Simulation summary

r²SCAN+U shifted to the HSE06 gap gives Mn$_3$Cr$_2$Sn(PO$_4$)$_6$ [P1] a computed energy difference ΔE (absorption onset minus band gap) of 0.05 eV, a threshold energy for direct absorption of 10 per micrometer of 1.77 eV, an optical absorption coefficient for vertical transitions at a wavelength of 589 nm of 3.9 per μm and a maximum theoretical PV efficiency for a 0.5-micrometer-thick absorber (direct absorption only) of 26.1 %. DFT-r2SCAN predicts that Sc$_3$PTe [P2$_1$/m] has a density of states at the Fermi level of 0.53 per eV per atom. DFT-r2SCAN gives NbPd$_9$Ag$_2$ [P4/mmm] a V/N of 15.4 Å3/atom. r²SCAN+rVV10 predicts that CuSbTe [C2/m] has a percentage of solar radiation absorbed by an opaque slab of 58 %, a VLT (10 nm film) of 23 %, a width of the photon-energy range with hyperbolic dispersion of 0.00 eV and an interband ε$_2$ averaged over 800–2500 nm of 4.7. DFT-r2SCAN gives NiIr [Pnma] a first-neighbor distance r(Ni–Ir) of 2.57 Å. DFT-r2SCAN predicts that CsSmMnSe$_3$ [Cmcm] has a ⟨μ$_{spin}$(Mn)⟩ including induced moments of 4.91 μB. DFT-r2SCAN predicts that Y3BiRu4O14 [R-3m] has a pressure coefficient of the band gap dE_g/dP of -1.7 meV/GPa, a computed volume deformation potential of the band gap a$_V$ of 0.34 eV, a computed V(∂E$_g$^dir/∂V) of -0.10 eV, a logarithmic volume derivative of the magnetic moment of 0.53 and a B of 201 GPa. r²SCAN+U gives RbKPuCl6 [Cc] a V$_{zz}$ at the Rb nucleus of -1.01 ×10²¹ V/m², an electric field gradient asymmetry η at the rubidium nucleus of 0.86, an absolute value of eQV_zz/h at the rubidium nucleus of 3.26 MHz, a max. NQR freq. (Rb) of 1.82 MHz, a V$_{zz}$ at the K nucleus of 0.65 ×10²¹ V/m² and an electric field gradient asymmetry η at the potassium nucleus of 0.86. r²SCAN+rVV10 gives Ga(NO$_2$)(NO$_3$)$_4$ [C2] a b-axis electron effective mass of 13 m0. r²SCAN+U predicts that Mn$_6$VO$_{12}$ [R$\bar{3}$] has a μ_0M_s of 1.43 T and a DOS spin polarization at E$_F$ of 100 %. DFT-r2SCAN gives MoFe$_6$Al$_5$ [Immm] a maximum integrated spin magnetization within an atomic sphere of 2.26 μB. DFT-r2SCAN predicts that La$_6$Cu$_2$C [P2$_1$/c] has a Drude plasma energy ħΩ_p of 1.92 eV, a Fermi velocity v$_F$ (rms) of 2.26 ×10⁵ m/s, a ρ·λ of 32.0 ×10⁻¹⁶ Ω m², an ω$_p$,min of 1.65 eV, an ω$_p$,max of 2.13 eV and a product of bulk resistivity and mean free path (ρ$_{0λ}$) along the optimal axis of 27.2 ×10⁻¹⁶ Ω m².